According to r²SCAN+rVV10, the reaction MoOCl4 → MoOCl3* + Cl* at a full inhibitor layer of trimethoxy(propyl)silane (bound by Si(nPr)(OMe)3 → SiC5H13O2* + CH2O* + ½ H2; 2.0 per nm²) on clean Mo(110) surface (1.54 nm² cell) (remark: an unconfirmed saddle; the inhibitors move aside, over an unknown barrier) has a Bader charge of the reacting Cl atom at the transition state of -0.61 e.